First-principles data

1. Al₂O₆SnSr in I-42m, no. 121: SevenNet-0 (machine-learned potential) formation energy -2.46 eV per atom
2. HgMg₂S₂Se in Cm, no. 8: PBE formation energy -0.94 eV per atom
3. SnGeO3 in Cm: MACE-MPA-0 (machine-learned potential) formation energy -1.52 eV per atom
4. GeSn₃ in P3m1, no. 156: TPSS formation energy 0.05 eV per atom
5. AsGa₃PSb in P3m1, no. 156: PET-OMat-S (machine-learned potential) formation energy -0.24 eV per atom
6. Eu₄HgS₆Sn in P-3m1, no. 164: PBE formation energy -1.50 eV per atom
7. SSe₂Sn₂Te in P3m1, no. 156: rVV10 formation energy -0.15 eV per atom
8. CoCuAl2 in P2/m: PBEsol formation energy -0.19 eV per atom
9. GeHfO₄ in Pc, no. 7: PBE formation energy -2.56 eV per atom
10. NbSe2, sheet: AM05 formation energy -0.88 eV per atom
11. MgGe2O3 in P4mm: LDA formation energy -1.57 eV per atom
12. Ca₂O₆TiV in P4/mmm, no. 123: PBEsol (remark: doubtful) formation energy -3.01 eV per atom
13. HfSi2N4 in Cc: LDA (remark: doubtful: it includes the strain energy of another functional's geometry) formation energy -1.41 eV per atom
14. Al₄BaPbTe₈ in P422, no. 89: PBE formation energy -0.66 eV per atom
15. Cu₁₂SbSn₃ in Pmm2, no. 25: MACE-MPA-0 (machine-learned potential) formation energy 0.02 eV per atom
16. Ag₄STe in R-3m, no. 166: PET-MAD-S 1.6 (machine-learned potential) formation energy -0.05 eV per atom